At the DD-r²SCANH with spin-orbit coupling level, Cs3(CO3)F in #167 shows a calculated E_gap of 7.5 eV.

According to DFT-HSE06, CdAuO2 in #2 has a calculated E_gap of 2.2 eV.